{"compound": "antipolar o-ZrO2 (Pbca) with 6.25% Mn cation substitution compensated by 3.12% vacancies on the O sublattice", "system": "stress-free, one quasi-random Zr30Mn2O62 cell", "method": "r2SCAN+rVV10", "effective coordination number around Mn": 5.6, "average bond length lav of Mn [Å]": 2.178, "effective coordination number around Zr": 6.7, "average bond length lav of Zr [Å]": 2.142, "effective coordination number around O": 3.4, "average bond length lav of O [Å]": 2.142}
{"compound": "P21/c HfO2 with 9.38% of the cations replaced by Mn, charge-balanced by O vacancies at 4.69% site concentration", "system": "stress-free, one quasi-random Hf29Mn3O61 cell", "method": "r2SCAN+rVV10", "effective coordination number around Mn": 5.7, "average bond length lav of Mn [Å]": 2.157, "effective coordination number around Hf": 6.5, "average bond length lav of Hf [Å]": 2.116, "effective coordination number around O": 3.4, "average bond length lav of O [Å]": 2.120}
{"compound": "tetragonal (P42/nmc) Hf0.5Zr0.5O2 with Mn on 6.25% of the cation sites and compensating vacancies on 3.12% of the O sites", "system": "stress-free, one quasi-random Hf15Zr15Mn2O62 cell", "method": "r2SCAN+rVV10", "effective coordination number around Mn": 5.2, "average bond length lav of Mn [Å]": 2.130, "effective coordination number around Hf": 6.5, "average bond length lav of Hf [Å]": 2.130, "effective coordination number around Zr": 6.8, "average bond length lav of Zr [Å]": 2.157}